compound  system  theory  remark  equilibrium charge state for any Fermi level position in the Si gap [e]
Si vacancy with added 4 H near the interface of HfO2/SiO2 on Si(001)  top interface SiO₂/Si(001), no. 1, 3.0 Å on the Si side  DFT (r2SCAN)  one site in one model; shallow levels aren't counted  0.00